Formula  Symmetry  Case  Functional  Remark  Result
orthorhombic Mg3ZrPt2  Pmc21, No. 26  -  r2SCAN+D3(BJ)-ATM  -  DOS near E_F (about ±0.4 eV) 0.479 states/eV per atom
monoclinic Ru4CoIr7  C2, No. 5  -  PBEsol  -  DOS near E_F (about ±0.4 eV) 0.970 states/eV per atom; mixing enthalpy with respect to Immm RuCo2 and Immm RuIr2 4.074 meV per atom
monoclinic VMoPt4Si6  Pm, No. 6  v_Si (q = 0) (site 1 of 6), supercell size: 24 atoms  HSE06  -  DOS near E_F (about ±0.4 eV) 0.257 states/eV per atom
cubic PdAl2  Fm-3m, No. 225  -  HISS  -  DOS near E_F (about ±0.4 eV) 0.314 states/eV per atom
ZrCu4Zn  F-43m  neutral Zr-on-Cu antisite, 24-atom cell  r²SCAN  -  DOS near E_F (about ±0.4 eV) 0.455 states/eV per atom
cubic Laves phase NbCo2  -  -  v2-sregTM  -  DOS near E_F (about ±0.4 eV) 1.500 states/eV per atom
cubic V6IrNi  Pm-3, No. 200  Mn_Ir, site fraction 1/4  r2SCAN+rVV10  -  DOS near E_F (about ±0.4 eV) 0.905 states/eV per atom
cubic V2W  Fd-3m, No. 227  -  PBEsol  -  DOS near E_F (about ±0.4 eV) 0.672 states/eV per atom
rhombohedral MnIn2SnO6  R-3, No. 148  Sn_In (q = 0), supercell size: 30 atoms  BEEF-vdW  not the ground state  DOS near E_F (about ±0.4 eV) 0.051 states/eV per atom; spin polarization around the Fermi energy -12.39 %; total magnetization of the cell 14.94 Bohr magnetons; largest atomic spin magnetic moment 4.488 Bohr magnetons
orthorhombic TaVAl  Imma, No. 74  -  r²SCAN  -  DOS near E_F (about ±0.4 eV) 0.760 states/eV per atom
tetragonal TaPd9Ga2  P4/mmm, No. 123  V_Ta (q = 0), supercell size: 48 atoms  v2-sregTM  doubtful  DOS near E_F (about ±0.4 eV) 0.612 states/eV per atom
tetragonal UNCl (uranium nitride chloride)  P4/nmm, No. 129  -  PBEsol  doubtful  DOS near E_F (about ±0.4 eV) 1.631 states/eV per atom; spin polarization around the Fermi energy 94.29 %
orthorhombic Au3In2Bi  Cmcm, No. 63  -  PBEsol  -  DOS near E_F (about ±0.4 eV) 0.385 states/eV per atom
tetragonal MgMoRh2  P4/mmm, No. 123  Cd_Mg, site fraction 1/8  PBEsol  -  DOS near E_F (about ±0.4 eV) 0.664 states/eV per atom
tetragonal Ca2Ru3CoB4  P-4m2, No. 115  C_B (next to 4 Ru), site fraction 1/16  HSE06  -  DOS near E_F (about ±0.4 eV) 0.240 states/eV per atom
rhombohedral Mn5Al8  R3m, No. 160  -  r²SCAN  doubtful  DOS near E_F (about ±0.4 eV) 0.531 states/eV per atom; spin polarization around the Fermi energy -22.55 %; largest atomic spin magnetic moment 2.503 Bohr magnetons
cubic Ba3Nb4O12  Im-3m, No. 229  -  BLYP  doubtful  DOS near E_F (about ±0.4 eV) 0.177 states/eV per atom
rhombohedral Sc2InSe  R-3m, No. 166  -  PBEsol  -  DOS near E_F (about ±0.4 eV) 0.513 states/eV per atom
orthorhombic Cu2HgSnSe2Te2  Fmm2, No. 42  -  r2SCAN+D3(BJ)-ATM  -  DOS near E_F (about ±0.4 eV) 0.138 states/eV per atom
tetragonal RuIn2  P4/mmm, No. 123  -  GAM  -  DOS near E_F (about ±0.4 eV) 0.535 states/eV per atom
NbPd14Zn  P4/mmm  neutral Pd vacancy (site 3 of 5), 32-atom cell  optB88-vdW  -  DOS near E_F (about ±0.4 eV) 1.015 states/eV per atom
trigonal InAuNiSn  P3m1, No. 156  -  HSE06  -  DOS near E_F (about ±0.4 eV) 0.360 states/eV per atom
hexagonal Zr2PtPdAl2  P-6m2, No. 187  V_Pt (q = 0), supercell size: 36 atoms  LDA  -  DOS near E_F (about ±0.4 eV) 0.615 states/eV per atom
Ti3ZnO  Cmcm  neutral O vacancy, 30-atom cell  r²SCAN  -  DOS near E_F (about ±0.4 eV) 0.755 states/eV per atom